a free-standing (111) film of 3 cation layers cut from monoclinic (P21/c) HfO2, bare by r2SCAN+rVV10 (remark: not checked against measurements) → mean cation Bader charge Q$_{B}$ in cation layer 1 from the surface, averaged over the upper and lower faces 2.62 e, mean cation Bader charge Q$_{B}$ in cation layer 2 from the surface, averaged over the upper and lower faces 2.65 e
amorphous In-Ga-Zn oxide (In:Ga:Zn = 1:1:4), Zn atom (with a share of the trapped electrons; neighbours O at 1.96, 2.00 and 2.08 Å; nearest metal Zn at 2.58 Å; 5.12 Å from the defect) at interstitial H (charge -1; as a hydroxyl; nearest metals Zn at 2.5 Å, In at 2.5 Å, Zn at 2.6 Å, Zn at 2.6 Å and In at 2.7 Å) by HSE06 on r2SCAN geometries (remark: such values missed their lab check; a learned potential made the glass; it may ionize in a larger cell; metals trap two of the electrons, and in HSE06 such forms are almost never as stable as charge +1; includes a lasting rearrangement of the glass) → ⁶⁷Zn quadrupolar coupling constant C_Q 22.2 MHz, asymmetry parameter η of the electric field gradient tensor 0.78